Computed values

Zr2GaC [P63/mmc] by r2SCAN+rVV10 => mass density 6.50 g/cc, ΔE vs. competing phases 43 meV atom⁻¹, cohesive energy per atom 6.52 eV per atom, density of states at the Fermi energy 0.30 per eV per atom
GaSbO4 [I41md, tetragonal] by r2SCAN+rVV10 => mass density 6.62 g/cc, ΔE vs. competing phases -106 meV atom⁻¹, cohesive energy per atom 4.74 eV per atom [experimental value: GaSbO4 (rutile, P42/mnm): density 6.54 g/cm³]
CaYNi4 [F-43m] by DFT (r2SCAN) => mass density 6.71 g/cc, ΔE vs. competing phases 26 meV atom⁻¹, cohesive energy per atom 4.38 eV per atom, density of states at the Fermi energy 0.96 per eV per atom
ThSnI6 [P-31c, trigonal] by r2SCAN+rVV10 => mass density 5.32 g/cc, ΔE vs. competing phases 39 meV atom⁻¹, cohesive energy per atom 3.35 eV per atom
Hf6Ti5N12 [R-3m, rhombohedral] by DFT (r2SCAN) => mass density 9.45 g/cc, cohesive energy per atom 6.96 eV per atom, density of states at the Fermi energy 0.088 per eV per atom
C49 ZrSi2 by DFT (r2SCAN) => mass density 4.87 g/cc, ΔE vs. competing phases -4 meV atom⁻¹, cohesive energy per atom 5.67 eV per atom, density of states at the Fermi energy 0.21 per eV per atom [experimental value: density 4880 kg/m³ (orthorhombic)]
Sm3Sc3IrPd2 [P-62m, hexagonal] by DFT (r2SCAN) => mass density 7.91 g/cc, ΔE vs. competing phases 38 meV atom⁻¹, density of states at the Fermi energy 1.04 per eV per atom
3R-LaCuO2 by r2SCAN+rVV10 => mass density 5.43 g/cc, ΔE vs. competing phases 56 meV atom⁻¹, cohesive energy per atom 6.02 eV per atom